Computed values

We ran PBE+D3(BJ) on a freestanding sheet of TiZrPTe2 (space group R3m) (2 layers thick) and found that its density of states within about 0.2 eV of the Fermi energy is 0.470 states/eV per atom.
When the (001) surface of HfGe2 (space group Cmcm) (5.6 Å film) is calculated with PBE, the density of states within about 0.2 eV of the Fermi energy is 0.473 states/eV per atom.
We ran PBE+D3(BJ) on NbWS2Se2 (space group Cm) and found that its density of states within about 0.2 eV of the Fermi energy is 0.494 states/eV per atom.
We ran PBE on TiMoN2 (titanium molybdenum nitride) (space group P-3m1) and found that its density of states within about 0.2 eV of the Fermi energy is 0.275 states/eV per atom and its ⟨v_F⟩ is 3.686 10⁵ m/s.